| crystal | symmetry | case | functional | result |
|---|---|---|---|---|
| intermetallic V5Tl | #65 | - | HISS+SOC | mean atomic volume 14.3 Å3/atom |
| RhCo4 | I4/mmm | (001) surface, 8.7 Å film | DFT (LDA) | density of states within about 0.2 eV of the Fermi energy 1.575 states/eV per atom; spin polarization around the Fermi energy -33.66 %; maximum spin magnetic moment on a single atom 1.826 μB |
| CoPdHf3Si4 (cobalt palladium hafnium silicide) | #8 | - | DFT-HSE06 | theoretical energy band gap 0.00 eV |
| BeCu2I4 (beryllium copper iodide) | #121 | - | DFT (LDA) | effective mass of electrons 0.19 mₑ |